Simulation summary

compound; case; functional; remark; A_iso(¹⁷O) [MHz]; smallest-magnitude ¹⁷O A-tensor principal component [MHz]; principal ¹⁷O hyperfine coupling constant of intermediate magnitude [MHz]; ¹⁷O hyperfine coupling A_zz (largest-magnitude principal value) [MHz]
amorphous InGaZnO4 of low density (4.75 g/cm³); "O atom (neighbours Zn at 1.97 Å (which has 3 O), Zn at 2.06 Å (4 O), In at 2.13 Å (5 O), In at 2.28 Å (5 O); 5.88 Å from the defect) at an O vacancy (charge +1; the missing O was bonded to 2 In, 1 Ga and 1 Zn; nearest metals Ga at 1.9 Å, Zn at 2.4 Å, In at 2.7 Å, In at 2.8 Å and Zn at 3.4 Å)"; HSE06 on r2SCAN geometries; "not checked against measurements; a learned potential made the glass; this form is never the stable one in HSE06"; -53.0; -38.8; -39.0; -81.3
amorphous In-Ga-Zn oxide (In:Ga:Zn = 1:1:4); "O atom (neighbours Zn at 1.88 Å (which has 4 O), In at 2.06 Å (3 O), In at 2.14 Å (5 O); 2.91 Å from the defect) at an O vacancy holding one H (charge 0; as H on metal; the missing O was bonded to 2 In and 2 Zn; nearest metals In at 1.9 Å, In at 2.2 Å, Zn at 2.3 Å, Zn at 2.5 Å and In at 3.5 Å)"; LAK on r2SCAN geometries; "not checked against measurements; a learned potential made the glass; it may ionize in a larger cell; this form is never the stable one in HSE06"; -63.2; -51.4; -51.7; -86.6
amorphous In-Ga-Zn oxide (In:Ga:Zn = 3:2:1); "O atom (neighbours Zn at 2.03 Å (which has 4 O), In at 2.19 Å (4 O), In at 2.21 Å (5 O), In at 2.23 Å (5 O); 3.51 Å from the defect) at an O vacancy (charge +1; the missing O was bonded to 3 In; nearest metals In at 2.1 Å, In at 2.2 Å, In at 2.3 Å, Ga at 3.0 Å and Ga at 3.4 Å)"; HSE06 on r2SCAN geometries; "not checked against measurements; a learned potential made the glass; it may ionize in a larger cell; this form is never the stable one in HSE06"; -61.2; -54.0; -54.1; -75.6
amorphous In-Ga-Zn oxide (In:Ga:Zn = 2:1:2); "O atom (neighbours Ga at 1.86 Å (which has 3 O), Zn at 2.12 Å (5 O), In at 2.20 Å (5 O), In at 2.20 Å (6 O); 2.69 Å from the defect) at an O vacancy (charge +1; the missing O was bonded to 2 Ga and 1 Zn; nearest metals Ga at 1.6 Å, Ga at 1.9 Å, Zn at 2.1 Å, Zn at 3.0 Å and In at 3.2 Å)"; r²SCAN; "not checked against measurements; a learned potential made the glass; this form is never the stable one in HSE06"; -41.5; -32.7; -32.9; -58.9
indium gallium oxide (amorphous, 1 In per 1 Ga); "O atom (neighbours Ga at 1.92 Å (which has 5 O), In at 2.12 Å (5 O), In at 2.21 Å (6 O), In at 2.44 Å (4 O); 2.79 Å from the defect) at an O vacancy (charge +1; the missing O was bonded to 2 In and 1 Ga; nearest metals In at 2.1 Å, In at 2.3 Å, Ga at 3.3 Å, In at 3.4 Å and In at 3.6 Å)"; HSE06 on r2SCAN geometries; "not checked against measurements; a learned potential made the glass; it may ionize in a larger cell; this form is never the stable one in HSE06"; -155; -145; -147; -172
indium gallium oxide (amorphous, 1 In per 5 Ga); "O atom (neighbours Ga at 1.83 Å (which has 3 O), Ga at 1.84 Å (4 O), In at 2.16 Å (5 O); 3.55 Å from the defect) at an O vacancy holding one H (charge 0; as H on metal; the missing O was bonded to 3 Ga; nearest metals Ga at 1.8 Å, Ga at 2.0 Å, Ga at 2.7 Å, Ga at 3.1 Å and Ga at 3.4 Å)"; HSE06 on r2SCAN geometries; "not checked against measurements; a learned potential made the glass; this form is never the stable one in HSE06"; -88.0; -75.0; -76.0; -112
amorphous In-Ga-Zn oxide (In:Ga:Zn = 1:3:2); "O atom (neighbours Ga at 1.83 Å (which has 3 O), In at 2.07 Å (5 O), In at 2.28 Å (6 O); 3.05 Å from the defect) at an O vacancy (charge +1; the missing O was bonded to 1 In and 2 Ga; nearest metals Ga at 1.8 Å, Ga at 1.8 Å, In at 2.5 Å, Ga at 3.0 Å and Zn at 3.2 Å)"; HSE06 on r2SCAN geometries; "not checked against measurements; a learned potential made the glass; this form is never the stable one in HSE06"; -28.8; -14.1; -14.8; -57.5
amorphous In-Ga-Zn-O (In:Ga:Zn = 5:1:6); "O atom (neighbours Ga at 1.89 Å (which has 3 O), Zn at 1.99 Å (4 O), Zn at 2.02 Å (4 O), Zn at 2.11 Å (4 O); 3.04 Å from the defect) at an O vacancy (charge +1; the missing O was bonded to 1 In, 1 Ga and 1 Zn; nearest metals Ga at 1.8 Å, Zn at 2.1 Å, In at 2.4 Å, Zn at 3.3 Å and Zn at 3.8 Å)"; HSE06 on r2SCAN geometries; "not checked against measurements; a learned potential made the glass; it may ionize in a larger cell; this form is never the stable one in HSE06"; -72.1; -60.2; -60.7; -95.3
gallium zinc oxide (amorphous, 5 Ga per 1 Zn); "O atom (neighbours Ga at 1.80 Å (which has 3 O), Ga at 2.04 Å (5 O), Ga at 2.09 Å (5 O); 2.95 Å from the defect) at an O vacancy (charge +1; the missing O was bonded to 3 Ga and 1 Zn; nearest metals Ga at 1.6 Å, Ga at 1.9 Å, Zn at 2.6 Å, Ga at 2.8 Å and Ga at 3.6 Å)"; r²SCAN; "not checked against measurements; a learned potential made the glass; this form is never the stable one in HSE06"; -36.3; -13.3; -14.2; -81.4
gallium zinc oxide (amorphous, 1 Ga per 5 Zn); "O atom (neighbours Zn at 1.96 Å (which has 4 O), Zn at 2.01 Å (4 O), Zn at 2.06 Å (4 O), Zn at 2.08 Å (4 O); 2.47 Å from the defect) with the most spin in its sphere at interstitial H (charge 0; as H on metal; nearest metals Zn at 1.7 Å, Zn at 1.8 Å, Zn at 3.0 Å, Zn at 3.2 Å and Zn at 3.3 Å)"; LAK on r2SCAN geometries; "a learned potential made the glass; this form is never the stable one in HSE06"; -41.0; -12.0; -13.0; -100
Ga2O3 in the amorphous phase; "O atom (neighbours Ga at 1.83 Å (which has 4 O), Ga at 1.84 Å (4 O), Ga at 1.89 Å (3 O); 2.89 Å from the defect) at an O vacancy (charge +1; the missing O was bonded to 3 Ga; nearest metals Ga at 1.8 Å, Ga at 1.8 Å, Ga at 2.8 Å, Ga at 3.1 Å and Ga at 3.6 Å)"; HSE06 on r2SCAN geometries; "not checked against measurements; a learned potential made the glass; this form is never the stable one in HSE06"; -83.0; -74.0; -74.0; -101
indium zinc oxide (amorphous, 2 In per 1 Zn); "O atom (neighbours Zn at 2.01 Å (which has 4 O), In at 2.09 Å (3 O), In at 2.19 Å (5 O), In at 2.40 Å (6 O); 4.26 Å from the defect) at an O vacancy (charge +1; the missing O was bonded to 1 In and 3 Zn; nearest metals Zn at 1.9 Å, Zn at 2.4 Å, In at 2.4 Å, Zn at 2.5 Å and In at 3.3 Å)"; r²SCAN; "not checked against measurements; a learned potential made the glass; this form is never the stable one in HSE06"; -34.8; -23.2; -23.5; -57.6
amorphous In-Ga-Zn-O (In:Ga:Zn = 1:2:1); "O atom (neighbours Ga at 1.91 Å (which has 3 O), In at 2.16 Å (6 O), In at 2.26 Å (5 O); 2.95 Å from the defect) at an O vacancy (charge +1; the missing O was bonded to 1 In, 2 Ga and 1 Zn; nearest metals Ga at 1.8 Å, In at 1.9 Å, Ga at 2.5 Å, Zn at 2.6 Å and Ga at 3.8 Å)"; LAK on r2SCAN geometries; "not checked against measurements; a learned potential made the glass; this form is never the stable one in HSE06"; -56.4; -42.9; -43.3; -83.0
amorphous In-Ga-Zn-O (In:Ga:Zn = 1:4:1); "O atom (neighbours Ga at 1.87 Å (which has 4 O), Zn at 2.18 Å (4 O), Ga at 2.23 Å (4 O), In at 2.25 Å (6 O); 2.93 Å from the defect) at an O vacancy (charge +1; the missing O was bonded to 1 Ga and 2 Zn; nearest metals Zn at 1.6 Å, Ga at 2.0 Å, Zn at 2.2 Å, Ga at 3.2 Å and In at 3.6 Å)"; HSE06 on r2SCAN geometries; "not checked against measurements; a learned potential made the glass; this form is never the stable one in HSE06"; -31.6; -21.2; -21.2; -52.5
amorphous Ga-Zn oxide (Ga:Zn = 1:1); "O atom (neighbours Ga at 1.84 Å (which has 4 O), Zn at 1.86 Å (3 O), Zn at 1.87 Å (4 O); 2.8 Å from the defect) at interstitial H (charge 0; as H on metal; nearest metals Zn at 1.8 Å, Zn at 1.9 Å, Zn at 3.0 Å, Ga at 3.2 Å and Zn at 3.3 Å)"; r²SCAN; "a learned potential made the glass; the structure isn't a minimum in HSE06; this form is never the stable one in HSE06"; -14.0; 2.4; 2.5; -46.8
amorphous In-Ga oxide (In:Ga = 1:2); "O atom (neighbours Ga at 1.89 Å (which has 3 O), In at 2.12 Å (5 O), In at 2.31 Å (5 O), In at 2.38 Å (6 O); 3.38 Å from the defect) at an O vacancy (charge +1; the missing O was bonded to 3 Ga; nearest metals Ga at 1.8 Å, Ga at 2.0 Å, Ga at 2.2 Å, In at 3.3 Å and Ga at 3.4 Å)"; r²SCAN; "not checked against measurements; a learned potential made the glass; this form is never the stable one in HSE06"; -52.9; -37.9; -38.2; -82.6
indium zinc oxide (amorphous, 1 In per 1 Zn); "O atom (neighbours Zn at 1.98 Å (which has 4 O), In at 2.18 Å (6 O), In at 2.19 Å (5 O), Zn at 2.29 Å (4 O); 2.3 Å from the defect) at interstitial H (charge 0; as H on metal; nearest metals Zn at 1.7 Å, Zn at 1.8 Å, In at 3.0 Å, In at 3.1 Å and Zn at 3.2 Å)"; LAK on r2SCAN geometries; "a learned potential made the glass; the structure isn't a minimum in HSE06; this form is never the stable one in HSE06"; -34.9; -12.8; -13.0; -78.8
gallium zinc oxide (amorphous, 2 Ga per 1 Zn); "O atom (neighbours Ga at 1.85 Å (which has 3 O), Ga at 1.87 Å (4 O), Ga at 1.99 Å (5 O); 3.48 Å from the defect) at an O vacancy (charge +1; the missing O was bonded to 2 Ga and 1 Zn; nearest metals Ga at 1.8 Å, Zn at 2.4 Å, Ga at 3.0 Å, Ga at 3.1 Å and Ga at 3.2 Å)"; r²SCAN; "not checked against measurements; a learned potential made the glass; this form is never the stable one in HSE06"; -57.1; -46.9; -47.2; -77.2